Calculated properties

hexagonal YScPt intermetallic in P$\bar{6}$2m, #189, (10$\bar{1}$0) surface, 6.1-Å-thick slab
functional: r²SCAN
average nearest-neighbor distance ⟨d$_{NN}$⟩: 2.743 Å
film thickness (nucleus to nucleus): 4.928 Å
shortest interatomic distance: 2.569 Å

hexagonal SrHg$_3$ intermetallic in P6$_3$/mmc, #194, (0001) surface, 5.1-Å-thick slab
functional: r²SCAN
average nearest-neighbor distance ⟨d$_{NN}$⟩: 3.243 Å
film thickness (nucleus to nucleus): 2.826 Å
shortest interatomic distance: 3.218 Å

rhombohedral Zn$_3$Mg$_2$SSe$_4$(11$\bar{2}$0) surface in R3m, #160, 8.0-Å-thick slab
functional: r²SCAN
average nearest-neighbor distance ⟨d$_{NN}$⟩: 2.402 Å
film thickness (nucleus to nucleus): 6.714 Å
shortest interatomic distance: 2.256 Å

tetragonal Mg$_5$Sc$_4$ intermetallic in I4/mmm, #139, (100) surface, 9.4-Å-thick slab
functional: r²SCAN
average nearest-neighbor distance ⟨d$_{NN}$⟩: 3.049 Å
film thickness (nucleus to nucleus): 7.765 Å
shortest interatomic distance: 3.001 Å

orthorhombic Nb$_2$Pd intermetallic in Fmmm, #69, (100) surface, 3.6-Å-thick slab
functional: r²SCAN
average nearest-neighbor distance ⟨d$_{NN}$⟩: 2.682 Å
film thickness (nucleus to nucleus): 1.649 Å
shortest interatomic distance: 2.643 Å

rhombohedral SrNiCu$_2$ intermetallic in R3m, #160, (11$\bar{2}$0) surface, 6.2-Å-thick slab
functional: r²SCAN
average nearest-neighbor distance ⟨d$_{NN}$⟩: 2.474 Å
film thickness (nucleus to nucleus): 4.483 Å
shortest interatomic distance: 2.318 Å

tetragonal barium tin phosphide Ba$_4$SnP(101) surface in P4/mmm, #123, 9.1-Å-thick slab
functional: r²SCAN
average nearest-neighbor distance ⟨d$_{NN}$⟩: 3.387 Å
film thickness (nucleus to nucleus): 7.271 Å
shortest interatomic distance: 3.312 Å

orthorhombic Co$_4$Ni intermetallic in Immm, #71, (001) surface, 6.1-Å-thick slab
functional: PBEsol
average nearest-neighbor distance ⟨d$_{NN}$⟩: 2.359 Å
film thickness (nucleus to nucleus): 4.692 Å
shortest interatomic distance: 2.346 Å

MgIn3Sn2, (010) film, about 14 Å thick (on the ordered crystal's own axes), with Sb for the outermost Sn
functional: PBEsol
average nearest-neighbor distance ⟨d$_{NN}$⟩: 3.128 Å
height difference Δz between the highest and lowest atoms: 12.07 Å
distance from a substituted site to the nearest host atom in the film: 3.029 Å

trigonal PtNiAgAl$_3$ intermetallic in P3m1, #156, (11$\bar{2}$0) surface, 8.6-Å-thick slab
functional: r²SCAN
average nearest-neighbor distance ⟨d$_{NN}$⟩: 2.460 Å
film thickness (nucleus to nucleus): 7.316 Å
shortest interatomic distance: 2.325 Å

tetragonal Y$_5$Ir$_4$Ni intermetallic in P4/mmm, #123, (110) surface, 9.4-Å-thick slab
functional: r²SCAN
average nearest-neighbor distance ⟨d$_{NN}$⟩: 2.816 Å
film thickness (nucleus to nucleus): 7.413 Å
shortest interatomic distance: 2.662 Å

trigonal Rb$_2$Sb$_2$Al$_2$O$_7$(10$\bar{1}$1) surface in P$\bar{3}$m1, #164, 12.7-Å-thick slab
functional: r²SCAN
average nearest-neighbor distance ⟨d$_{NN}$⟩: 1.952 Å
film thickness (nucleus to nucleus): 11.64 Å
shortest interatomic distance: 1.652 Å

tetragonal silver tin selenide AgSn$_4$Se$_5$(110) surface in I4/m, #87, 13.0-Å-thick slab
functional: r²SCAN
average nearest-neighbor distance ⟨d$_{NN}$⟩: 2.750 Å
film thickness (nucleus to nucleus): 11.38 Å
shortest interatomic distance: 2.669 Å

scheelite scandium orthovanadate(101) surface, 4.4-Å-thick slab
functional: HSE06
average nearest-neighbor distance ⟨d$_{NN}$⟩: 1.745 Å
film thickness (nucleus to nucleus): 4.004 Å
shortest interatomic distance: 1.650 Å

Li2S in Pnma, (010) surface, 5.6 Å film
functional: HSE06
average nearest-neighbor distance ⟨d$_{NN}$⟩: 2.322 Å
film thickness (nucleus to nucleus): 4.324 Å
shortest interatomic distance: 2.288 Å

tetragonal Sc$_5$SnBi$_4$ intermetallic in I4/m, #87, (001) surface, 8.9-Å-thick slab
functional: r²SCAN
average nearest-neighbor distance ⟨d$_{NN}$⟩: 2.930 Å
film thickness (nucleus to nucleus): 6.271 Å
shortest interatomic distance: 2.837 Å

orthorhombic scandium titanium nitride ScTi$_2$N$_2$(010) surface in Immm, #71, 8.2-Å-thick slab
functional: r²SCAN
average nearest-neighbor distance ⟨d$_{NN}$⟩: 2.064 Å
film thickness (nucleus to nucleus): 6.340 Å
shortest interatomic distance: 1.976 Å

Co4PtNi8 in C2/m, (001) surface, 10.2 Å film
functional: r²SCAN
average nearest-neighbor distance ⟨d$_{NN}$⟩: 2.406 Å
film thickness (nucleus to nucleus): 9.260 Å
shortest interatomic distance: 2.339 Å

barium palladium germanide Ba$_3$Pd$_2$Ge$_4$, (110) surface slab, approximately 8 Å thick, indexed in the ordered unit cell, with Zn on the outermost Pd sites
functional: PBEsol
average nearest-neighbor distance ⟨d$_{NN}$⟩: 2.706 Å
height difference Δz between the highest and lowest atoms: 6.593 Å
distance from a substituted site to the nearest host atom in the film: 2.410 Å

orthorhombic Zr$_3$SiO(100) surface in Cmcm, #63, 7.0-Å-thick slab
functional: r²SCAN
average nearest-neighbor distance ⟨d$_{NN}$⟩: 2.312 Å
film thickness (nucleus to nucleus): 5.473 Å
shortest interatomic distance: 2.174 Å

monoclinic Mn$_2$Ni$_4$Zn$_3$ intermetallic in C2/m, #12, (110) surface, 9.9-Å-thick slab
functional: PBEsol
average nearest-neighbor distance ⟨d$_{NN}$⟩: 2.421 Å
film thickness (nucleus to nucleus): 8.798 Å
shortest interatomic distance: 2.317 Å

tetragonal VPd$_7$ intermetallic in I4/mmm, #139, (100) surface, 3.9-Å-thick slab
functional: r²SCAN
average nearest-neighbor distance ⟨d$_{NN}$⟩: 2.509 Å
film thickness (nucleus to nucleus): 3.243 Å
shortest interatomic distance: 2.353 Å

IrCoNi2Al4 in I4mm, (100) surface, 10.0 Å film
functional: r²SCAN
average nearest-neighbor distance ⟨d$_{NN}$⟩: 2.443 Å
film thickness (nucleus to nucleus): 8.312 Å
shortest interatomic distance: 2.374 Å

trigonal Rh$_7$Pt$_2$ intermetallic in P$\bar{3}$1m, #162, (0001) surface, 13.2-Å-thick slab
functional: r²SCAN
average nearest-neighbor distance ⟨d$_{NN}$⟩: 2.680 Å
film thickness (nucleus to nucleus): 11.01 Å
shortest interatomic distance: 2.667 Å